First-principles data

With PBEsol, we obtain for the neutral hafnium self-interstitial (Hf_i) in HfBaO2S (space group P4mm) (30-atom supercell) a largest shift of a host atom of 0.524 Å.